Simulation summary

We ran PBEsol+DMFT on CrPt<sub>4</sub>CoP in P4/mmm, tetragonal and found that its largest lasting moment of a d shell in the paramagnet is 3.734 μB and its largest instantaneous moment of a d shell is 3.930 μB.